Simulation summary

AgAuSc, (110) film, ≈7-Å-thick layer; AM05; electron work function 3.6 eV
ScNiC2 (P4/nmm), (100) surface, 10.0 Å film; SG4; electron work function 3.6 eV
AlNiCoRu, (100) film, ≈7-Å-thick layer; vdW-DF-C09; electron work function 4.5 eV
Mg3PtPd, (001) film, about 9 Å thick ({110} on the underlying tetragonal axes), with Zn for the outermost Mg; HSE12s; electron work function 4.5 eV